First-principles data

GeSeS (space group No. 24), wavelength: 980, thickness: 1500, diameter: 30, bias: 3, gap: HSE06, bands: hse06 | a photodiode's simulation (drift-diffusion, with HSE06's gap and carriers and r2SCAN+rVV10's spectrum) | photodiode quantum efficiency (QE) at 980 nm: 0.00 % | efficiency-bandwidth product: 0.00 GHz
Ca3SbN (space group P63/mmc), wavelength: 980, thickness: 1500, diameter: 30, bias: 3, gap: HSE06, bands: semilocal | a photodiode's simulation (drift-diffusion, with HSE06's gap and AMSET on r2SCAN's bands) | photodiode quantum efficiency (QE) at 980 nm: 0.00 % | efficiency-bandwidth product: 0.00 GHz
BiSbS<sub>3</sub> (space group No. 62), wavelength: 980, thickness: 1500, diameter: 30, bias: 3, gap: HSE06, bands: hse06, hole mobility: 5.2 | a photodiode's simulation (drift-diffusion from r2SCAN and HSE06, with an input set by hand) (remark: with an input set by hand) | photodiode quantum efficiency (QE) at 980 nm: 0.00 % | efficiency-bandwidth product: 0.00 GHz